r2SCAN+rVV10 predicts that a (02-21)-oriented surface of NiAgSn2 in P-3m1 (spin polarization neglected) has an E_surf of 1.2 J m⁻².
DFT (r2SCAN) gives Ca5Ge3 in I4/mcm a mean formation energy of a set of vacancies of 1.30 eV.
HSE06+D3 gives BiScO4 in P2/c a calculated Eg of 2.9 eV.
DFT (r2SCAN) predicts that a (114)-oriented surface of Mn2Fe5Al in I4/mmm has an E_surf of 2.1 J m⁻².